- vanadium on W's site beside C on S's site in free-standing monolayer 2H-WS2: HSE06 (remark: such sites, shapes and spins missed their lab check) nearest-neighbor distance of the C atom (to V) in the -2 charge state 1.97 Å, C Bader charge, charge state -2 -1.06 e